Calculated properties

We ran ωB97M-V/SMD//B3LYP-D4 on the aqueous cleavage of the Sn-O bond of Sn(OH)3-OGa(OH)2(H2O) (a cluster model of an oxide of In, Ga, Zn or Sn, such as IGZO or ITO) by H2O2 (keeping its O-O bond) (3 further explicit waters, etchant at 1 mol/L, a path on which the metal first binds the new group) (remark: this method missed its lab check; the metal has fewer neighbors than in many solids, so may react far more easily than its film; the metal may hold too few waters; ωB97M-V's barriers on metals are below measured ones; forms with a further bridge, which can be much lower, were left out) and found that its gas-phase electronic part of the Gibbs energy barrier at 25 °C is 38.8 kJ/mol, its continuum solvation part of the Gibbs energy barrier at 25 °C is 30.9 kJ/mol, its zero-point part of the Gibbs energy barrier at 25 °C is -15.3 kJ/mol, its thermal enthalpy part of the Gibbs energy barrier at 25 °C is -0.4 kJ/mol and its entropic (-TΔS) part of the Gibbs energy barrier at 25 °C is -0.5 kJ/mol.
When breaking of the silicon-oxygen (Si-O) bond of Si(CH$_2$NH$_2$)(OH)$_2$-OSiH$_3$, a cluster model of a low-k film or a silane monolayer, by the F⁻ anion in water (3 further explicit waters, etchant at 1 mol/L, associative path) is calculated with ωB97M-V/SMD//B3LYP-D4 (remark: this method missed its lab check), the gas-phase electronic part of the Gibbs energy barrier at 25 °C is -91.1 kJ/mol, the continuum solvation part of the Gibbs energy barrier at 25 °C is 70.4 kJ/mol, the zero-point part of the Gibbs energy barrier at 25 °C is 16.4 kJ/mol, the thermal enthalpy part of the Gibbs energy barrier at 25 °C is -6.2 kJ/mol and the entropic (-TΔS) part of the Gibbs energy barrier at 25 °C is 68.4 kJ/mol.
When the aqueous cleavage of the Si-C bond of Si(OH)-CH2 at a corner of the cage Si4(CH2)6, whose other corners bear H (a cluster model of SiC) by OH⁻ (3 further explicit waters, etchant at 1 mol/L, associative path) is calculated with ωB97M-V/SMD//B3LYP-D4 (remark: this method missed its lab check), the gas-phase electronic part of the Gibbs energy barrier at 25 °C is -24.7 kJ/mol, the continuum solvation part of the Gibbs energy barrier at 25 °C is 85.9 kJ/mol, the zero-point part of the Gibbs energy barrier at 25 °C is 9.3 kJ/mol, the thermal enthalpy part of the Gibbs energy barrier at 25 °C is -0.3 kJ/mol and the entropic (-TΔS) part of the Gibbs energy barrier at 25 °C is 55.3 kJ/mol.
We ran ωB97M-V/SMD//B3LYP-D4 on the aqueous cleavage of the Ge-Ge bond of Ge(OGeH3)(GeH3)2-GeH3 (a cluster model of germanium under its native oxide) by F⁻ (3 further explicit waters, etchant at 1 mol/L, direct path with no adduct) (remark: this method missed its lab check; ωB97M-V's barriers for Ge and SiGe are far above those from measured etch rates) and found that its gas-phase electronic part of the Gibbs energy barrier at 25 °C is -20.0 kJ/mol, its continuum solvation part of the Gibbs energy barrier at 25 °C is 92.0 kJ/mol, its zero-point part of the Gibbs energy barrier at 25 °C is -3.4 kJ/mol, its thermal enthalpy part of the Gibbs energy barrier at 25 °C is -4.5 kJ/mol and its entropic (-TΔS) part of the Gibbs energy barrier at 25 °C is 69.7 kJ/mol.
We ran ωB97M-V/SMD//B3LYP-D4 on In–O bond cleavage in InCl$_2$(H$_2$O)-OIn(OH)$_2$(H$_2$O) (a cluster model of In$_2$O$_3$) by HF$_2$⁻ in aqueous solution (3 further explicit waters, etchant at 1 mol/L, a path on which the metal first binds the new group) (remark: this method missed its lab check; the metal has fewer neighbors than in many solids, so may react far more easily than its film; the metal may hold too few waters; ωB97M-V's barriers on metals are below measured ones; forms with a further bridge, which can be much lower, were left out) and found that its gas-phase electronic part of the Gibbs energy barrier at 25 °C is 94.3 kJ/mol, its continuum solvation part of the Gibbs energy barrier at 25 °C is -33.3 kJ/mol, its zero-point part of the Gibbs energy barrier at 25 °C is -18.1 kJ/mol, its thermal enthalpy part of the Gibbs energy barrier at 25 °C is -1.6 kJ/mol and its entropic (-TΔS) part of the Gibbs energy barrier at 25 °C is 2.0 kJ/mol.
When Ge–Si bond cleavage in Ge(OH)F$_2$-SiH$_3$ (a cluster model of SiGe) by HF$_2$⁻ in aqueous solution (3 further explicit waters, etchant at 1 mol/L, associative path) is calculated with ωB97M-V/SMD//B3LYP-D4 (remark: this method missed its lab check; ωB97M-V's barriers for Ge and SiGe are far above those from measured etch rates), the gas-phase electronic part of the Gibbs energy barrier at 25 °C is 134.0 kJ/mol, the continuum solvation part of the Gibbs energy barrier at 25 °C is 28.9 kJ/mol, the zero-point part of the Gibbs energy barrier at 25 °C is -14.8 kJ/mol, the thermal enthalpy part of the Gibbs energy barrier at 25 °C is -3.4 kJ/mol and the entropic (-TΔS) part of the Gibbs energy barrier at 25 °C is 5.6 kJ/mol.
When the aqueous cleavage of the Si-H bond of Si(SiH3)(OH)2-H (a cluster model of silicon) by OH⁻ with N(CH3)4⁺ (3 further explicit waters, etchant at 1 mol/L, its parts already together, associative path) is calculated with ωB97M-V/SMD//B3LYP-D4 (remark: this method missed its lab check), the gas-phase electronic part of the Gibbs energy barrier at 25 °C is 89.2 kJ/mol, the continuum solvation part of the Gibbs energy barrier at 25 °C is -41.6 kJ/mol, the zero-point part of the Gibbs energy barrier at 25 °C is -9.2 kJ/mol, the thermal enthalpy part of the Gibbs energy barrier at 25 °C is -2.4 kJ/mol and the entropic (-TΔS) part of the Gibbs energy barrier at 25 °C is 6.1 kJ/mol.
We ran ωB97M-V/SMD//B3LYP-D4 on the aqueous-phase HCl attack that cleaves the Ti–O bond of the Ti-silicate model cluster Ti(OSiH$_3$)$_2$(OH)-OSiH$_3$ (3 further explicit waters, etchant at 1 mol/L, its parts already together, a path on which the metal first binds the new group) (remark: this method missed its lab check; the metal has fewer neighbors than in many solids, so may react far more easily than its film; the metal may hold too few waters; ωB97M-V's barriers on metals are below measured ones; forms with a further bridge, which can be much lower, were left out) and found that its gas-phase electronic part of the Gibbs energy barrier at 25 °C is 9.5 kJ/mol, its continuum solvation part of the Gibbs energy barrier at 25 °C is 44.9 kJ/mol, its zero-point part of the Gibbs energy barrier at 25 °C is -3.1 kJ/mol, its thermal enthalpy part of the Gibbs energy barrier at 25 °C is -3.2 kJ/mol and its entropic (-TΔS) part of the Gibbs energy barrier at 25 °C is 8.2 kJ/mol.
We ran ωB97M-V/SMD//B3LYP-D4 on the reaction Si(OH)$_3$-SiH$_2$BH$_3$⁻ + HF$_2$⁻ in water that cleaves the Si-Si bond (cluster model of B-doped silicon) (3 further explicit waters, etchant at 1 mol/L, associative path) (remark: this method missed its lab check; continuum solvation is poor at so high a charge) and found that its gas-phase electronic part of the Gibbs energy barrier at 25 °C is 199.7 kJ/mol, its continuum solvation part of the Gibbs energy barrier at 25 °C is -147.4 kJ/mol, its zero-point part of the Gibbs energy barrier at 25 °C is 14.0 kJ/mol, its thermal enthalpy part of the Gibbs energy barrier at 25 °C is -5.1 kJ/mol and its entropic (-TΔS) part of the Gibbs energy barrier at 25 °C is 63.7 kJ/mol.
When the aqueous cleavage of the Ti-O bond of Ti(OH)3-OTi(OH)3 (a cluster model of TiO2) by HF (4 further explicit waters, etchant at 1 mol/L, a path on which the metal first binds the new group) is calculated with ωB97M-V/SMD//B3LYP-D4 (remark: this method missed its lab check; the metal has fewer neighbors than in many solids, so may react far more easily than its film; the metal may hold too few waters; ωB97M-V's barriers on metals are below measured ones; forms with a further bridge, which can be much lower, were left out), the gas-phase electronic part of the Gibbs energy barrier at 25 °C is 39.2 kJ/mol, the continuum solvation part of the Gibbs energy barrier at 25 °C is -3.7 kJ/mol, the zero-point part of the Gibbs energy barrier at 25 °C is 4.8 kJ/mol, the thermal enthalpy part of the Gibbs energy barrier at 25 °C is -2.9 kJ/mol and the entropic (-TΔS) part of the Gibbs energy barrier at 25 °C is 4.5 kJ/mol.
When the Sn–O bond-breaking reaction in the etching of SnO$_2$ by aqueous HF$_2$⁻ with NH$_4$⁺, modeled by the Sn(OH)$_3$-OSn(OH)$_3$ cluster (3 further explicit waters, etchant at 1 mol/L, its parts already together, a path on which the metal first binds the new group) is calculated with ωB97M-V/SMD//B3LYP-D4 (remark: this method missed its lab check; the metal has fewer neighbors than in many solids, so may react far more easily than its film; the metal may hold too few waters; ωB97M-V's barriers on metals are below measured ones; forms with a further bridge, which can be much lower, were left out), the gas-phase electronic part of the Gibbs energy barrier at 25 °C is 36.3 kJ/mol, the continuum solvation part of the Gibbs energy barrier at 25 °C is 18.8 kJ/mol, the zero-point part of the Gibbs energy barrier at 25 °C is -2.7 kJ/mol, the thermal enthalpy part of the Gibbs energy barrier at 25 °C is 1.1 kJ/mol and the entropic (-TΔS) part of the Gibbs energy barrier at 25 °C is -3.9 kJ/mol.
We ran ωB97M-V/SMD//B3LYP-D4 on the reaction of F⁻ with SiF$_3$-CH$_2$OH in water that breaks the Si-C bond (cluster model of an as-made or post-plasma low-k film) (3 further explicit waters, etchant at 1 mol/L, associative path) (remark: this method missed its lab check) and found that its gas-phase electronic part of the Gibbs energy barrier at 25 °C is 155.8 kJ/mol, its continuum solvation part of the Gibbs energy barrier at 25 °C is -29.3 kJ/mol, its zero-point part of the Gibbs energy barrier at 25 °C is -7.7 kJ/mol, its thermal enthalpy part of the Gibbs energy barrier at 25 °C is -4.8 kJ/mol and its entropic (-TΔS) part of the Gibbs energy barrier at 25 °C is 10.9 kJ/mol.
When aqueous H$_2$O$_2$/F⁻ oxidation of the Si-H bond of Si(OH)$_3$-H (3 further explicit waters, etchant at 1 mol/L, its parts already together, multistep oxidation) is calculated with ωB97M-V/SMD//B3LYP-D4 (remark: this method missed its lab check; probably too high, as this functional overestimates saddles with a long O-O bond), the gas-phase electronic part of the Gibbs energy barrier at 25 °C is -11.0 kJ/mol, the continuum solvation part of the Gibbs energy barrier at 25 °C is 64.1 kJ/mol, the zero-point part of the Gibbs energy barrier at 25 °C is -0.1 kJ/mol, the thermal enthalpy part of the Gibbs energy barrier at 25 °C is -1.2 kJ/mol and the entropic (-TΔS) part of the Gibbs energy barrier at 25 °C is 51.3 kJ/mol.
We ran ωB97M-V/SMD//B3LYP-D4 on the aqueous cleavage of the Si-C bond of SiF3-CH=CH2 (a cluster model of a low-k film, as made or after a plasma) by water (3 further explicit waters, in pure water, associative path) (remark: this method missed its lab check) and found that its gas-phase electronic part of the Gibbs energy barrier at 25 °C is 111.4 kJ/mol, its continuum solvation part of the Gibbs energy barrier at 25 °C is -36.0 kJ/mol, its zero-point part of the Gibbs energy barrier at 25 °C is -3.8 kJ/mol, its thermal enthalpy part of the Gibbs energy barrier at 25 °C is -2.4 kJ/mol and its entropic (-TΔS) part of the Gibbs energy barrier at 25 °C is 48.5 kJ/mol.
We ran ωB97M-V/SMD//B3LYP-D4 on the aqueous AlCl₂(H₂O)-OAl(OH)₂(H₂O) + HF + H₃O⁺ reaction (Al–O cleavage, Al₂O₃ cluster model) (pathway with the new ligand coordinating to the metal first, 3 additional explicit waters, preformed etchant complex at 1 mol/L) (remark: this method missed its lab check; the metal has fewer neighbors than in many solids, so may react far more easily than its film; the metal may hold too few waters; ωB97M-V's barriers on metals are below measured ones; forms with a further bridge, which can be much lower, were left out) and found that its gas-phase electronic part of the Gibbs energy barrier at 25 °C is 109.7 kJ/mol, its continuum solvation part of the Gibbs energy barrier at 25 °C is -61.5 kJ/mol, its zero-point part of the Gibbs energy barrier at 25 °C is -2.2 kJ/mol, its thermal enthalpy part of the Gibbs energy barrier at 25 °C is -1.5 kJ/mol and its entropic (-TΔS) part of the Gibbs energy barrier at 25 °C is 1.2 kJ/mol.
When the aqueous cleavage of the Si-Ge bond of Si(GeH3)(OH)2-GeH3 (a cluster model of SiGe) by OH⁻ (4 further explicit waters, etchant at 1 mol/L, associative path) is calculated with ωB97M-V/SMD//B3LYP-D4 (remark: this method missed its lab check; ωB97M-V's barriers for Ge and SiGe are far above those from measured etch rates), the gas-phase electronic part of the Gibbs energy barrier at 25 °C is 45.2 kJ/mol, the continuum solvation part of the Gibbs energy barrier at 25 °C is 8.9 kJ/mol, the zero-point part of the Gibbs energy barrier at 25 °C is -2.9 kJ/mol, the thermal enthalpy part of the Gibbs energy barrier at 25 °C is -4.2 kJ/mol and the entropic (-TΔS) part of the Gibbs energy barrier at 25 °C is 9.6 kJ/mol.
We ran ωB97M-V/SMD//B3LYP-D4 on the wet-etch step in which aqueous HF$_2$⁻ breaks the In-O bond of In(OH)$_2$(H$_2$O)-OZn(OH)(H$_2$O)$_2$ (cluster model of an IGZO- or ITO-type oxide of In, Ga, Zn or Sn) (3 further explicit waters, etchant at 1 mol/L, a path on which the metal first binds the new group) (remark: this method missed its lab check; the metal has fewer neighbors than in many solids, so may react far more easily than its film; the metal may hold too few waters; ωB97M-V's barriers on metals are below measured ones; forms with a further bridge, which can be much lower, were left out) and found that its gas-phase electronic part of the Gibbs energy barrier at 25 °C is 41.1 kJ/mol, its continuum solvation part of the Gibbs energy barrier at 25 °C is -0.6 kJ/mol, its zero-point part of the Gibbs energy barrier at 25 °C is -5.5 kJ/mol, its thermal enthalpy part of the Gibbs energy barrier at 25 °C is -0.4 kJ/mol and its entropic (-TΔS) part of the Gibbs energy barrier at 25 °C is -0.3 kJ/mol.
We ran ωB97M-V/SMD//B3LYP-D4 on Si-O bond breaking by H$_3$PO$_4$(aq) plus H$_3$O⁺(aq) in SiO$_2$ modeled as a Si(OSiH$_3$)(OH)$_2$-OSiH$_3$ cluster (3 further explicit waters, etchant at 1 mol/L, its parts already together, associative path) (remark: this method missed its lab check) and found that its gas-phase electronic part of the Gibbs energy barrier at 25 °C is -0.8 kJ/mol, its continuum solvation part of the Gibbs energy barrier at 25 °C is -14.4 kJ/mol, its zero-point part of the Gibbs energy barrier at 25 °C is 18.3 kJ/mol and its thermal enthalpy part of the Gibbs energy barrier at 25 °C is -8.1 kJ/mol.
When Mo-N scission by H$_3$PO$_4$ at an oxidized Mo nitride surface (aqueous, cluster model MoO$_2$(OH)-NHMoO$_2$OH) (3 further explicit waters, etchant at 1 mol/L, a path on which the metal first binds the new group) is calculated with ωB97M-V/SMD//B3LYP-D4 (remark: this method missed its lab check; rough, as its top isn't a saddle; the metal has fewer neighbors than in many solids, so may react far more easily than its film; the metal may hold too few waters; ωB97M-V's barriers on metals are below measured ones; forms with a further bridge, which can be much lower, were left out), the gas-phase electronic part of the Gibbs energy barrier at 25 °C is 54.6 kJ/mol, the continuum solvation part of the Gibbs energy barrier at 25 °C is -22.1 kJ/mol, the zero-point part of the Gibbs energy barrier at 25 °C is -6.6 kJ/mol, the thermal enthalpy part of the Gibbs energy barrier at 25 °C is 2.6 kJ/mol and the entropic (-TΔS) part of the Gibbs energy barrier at 25 °C is -7.4 kJ/mol.
We ran ωB97M-V/SMD//B3LYP-D4 on the aqueous cleavage of the Ga-O bond of Ga(OH)2(H2O)-OIn(OH)2(H2O) (a cluster model of an oxide of In, Ga, Zn or Sn, such as IGZO or ITO) by F⁻ (3 further explicit waters, etchant at 1 mol/L, a path on which the metal first binds the new group) (remark: this method missed its lab check; the metal has fewer neighbors than in many solids, so may react far more easily than its film; the metal may hold too few waters; ωB97M-V's barriers on metals are below measured ones; forms with a further bridge, which can be much lower, were left out) and found that its gas-phase electronic part of the Gibbs energy barrier at 25 °C is -10.4 kJ/mol, its continuum solvation part of the Gibbs energy barrier at 25 °C is 40.1 kJ/mol, its zero-point part of the Gibbs energy barrier at 25 °C is -4.1 kJ/mol, its thermal enthalpy part of the Gibbs energy barrier at 25 °C is 0.5 kJ/mol and its entropic (-TΔS) part of the Gibbs energy barrier at 25 °C is -0.1 kJ/mol.
We ran ωB97M-V/SMD//B3LYP-D4 on water-induced Si–C bond rupture in a low-κ organosilicate modeled as a Si(OH)$_3$-CH$_3$ cluster in aqueous solution (6 further explicit waters, in pure water, dissociative path) (remark: this method missed its lab check) and found that its gas-phase electronic part of the Gibbs energy barrier at 25 °C is 136.5 kJ/mol, its continuum solvation part of the Gibbs energy barrier at 25 °C is 10.1 kJ/mol, its zero-point part of the Gibbs energy barrier at 25 °C is 0.5 kJ/mol, its thermal enthalpy part of the Gibbs energy barrier at 25 °C is -4.5 kJ/mol and its entropic (-TΔS) part of the Gibbs energy barrier at 25 °C is 55.0 kJ/mol.
When the hydrolysis of the Si-H bond of SiH$_2$(GeH$_3$)-H (a cluster model of SiGe) by water assisted by H$_3$PO$_4$ in aqueous solution (3 further explicit waters, etchant at 1 mol/L, direct path with no adduct) is calculated with ωB97M-V/SMD//B3LYP-D4 (remark: this method missed its lab check), the gas-phase electronic part of the Gibbs energy barrier at 25 °C is 91.4 kJ/mol, the continuum solvation part of the Gibbs energy barrier at 25 °C is -4.2 kJ/mol, the zero-point part of the Gibbs energy barrier at 25 °C is -0.4 kJ/mol, the thermal enthalpy part of the Gibbs energy barrier at 25 °C is -1.7 kJ/mol and the entropic (-TΔS) part of the Gibbs energy barrier at 25 °C is 53.0 kJ/mol.
When the aqueous-phase silicon–carbon bond oxidation of Si(OSiH$_3$)$_2$(OH)-CH$_3$ (a model cluster for a low-dielectric-constant organosilicate) with H$_2$SO$_5$ as the oxidant (3 further explicit waters, etchant at 1 mol/L, its parts already together, multistep oxidation) is calculated with ωB97M-V/SMD//B3LYP-D4 (remark: this method missed its lab check; B3LYP-D4 and ωB97M-V disagree, so the saddle may be misplaced; probably too high, as this functional overestimates saddles with a long O-O bond), the gas-phase electronic part of the Gibbs energy barrier at 25 °C is 52.7 kJ/mol, the continuum solvation part of the Gibbs energy barrier at 25 °C is 52.4 kJ/mol, the zero-point part of the Gibbs energy barrier at 25 °C is 6.6 kJ/mol, the thermal enthalpy part of the Gibbs energy barrier at 25 °C is -3.2 kJ/mol and the entropic (-TΔS) part of the Gibbs energy barrier at 25 °C is 65.0 kJ/mol.
When the aqueous oxidation of the Si-Si bond of Si(SiH3)(OH)2-SiH3 (a cluster model of silicon) by HO2⁻ (no further explicit waters, etchant at 1 mol/L, multistep oxidation) is calculated with ωB97M-V/SMD//B3LYP-D4 (remark: this method missed its lab check; with so few waters the barrier may be far off), the gas-phase electronic part of the Gibbs energy barrier at 25 °C is 7.0 kJ/mol, the continuum solvation part of the Gibbs energy barrier at 25 °C is 11.4 kJ/mol, the zero-point part of the Gibbs energy barrier at 25 °C is 1.5 kJ/mol, the thermal enthalpy part of the Gibbs energy barrier at 25 °C is -2.9 kJ/mol and the entropic (-TΔS) part of the Gibbs energy barrier at 25 °C is 7.9 kJ/mol.